First-principles data

Within HSE06, K9Co7O16 (P2) is found to have a magnetization M of 0.2 μB per atom.
Within r2SCAN+rVV10, MoS (molybdenum monosulfide) (C2/m) is found to have a magnetization M of 0.0 μB per atom.
Within r2SCAN+rVV10, petzite AuAg3Te2 is found to have a magnetization M of 0.0 μB per atom.
Within r2SCAN+rVV10, TiO(NO3)2 (titanyl nitrate) (Cmc21) is found to have a magnetization M of 0.0 μB per atom.